Simulation summary

Q: What does r²SCAN+rVV10 give for W2Te3Se (No. 194)?
A: The average volume per atom is 24.6 A^3/atom.

Q: What does DFT-r2SCAN give for CsNb6W3Si18N36 (No. 187)?
A: The average volume per atom is 13.6 A^3/atom.

Task: estimate the DFT-r2SCAN result for Ni6ZnGa5 (No. 191).
Answer: average volume per atom 13.9 A^3/atom

Q: What does DFT-r2SCAN give for LaCo2Ge2 (I4/mmm)?
A: The average volume per atom is 17.3 A^3/atom.